Calculated properties

Calculations on Ag1 Cd1 Cu1 S1 Sn1 Te3 (P1) with PET-OMat-S (machine-learned potential) yield a transverse elastic wave velocity in the polycrystal of 1.663 km s⁻¹ and a θ_D from elastic constants of 178.4 K.

Calculations on C1 Ge2 Pb1 Si3 Sn1 (Pm) with MACE-MPA-0 (machine-learned potential) (remark: doubtful: it relaxed to a cell whose proportions differ from the given one's by over 8%) yield a transverse elastic wave velocity in the polycrystal of 1.643 km s⁻¹ and a θ_D from elastic constants of 197.0 K.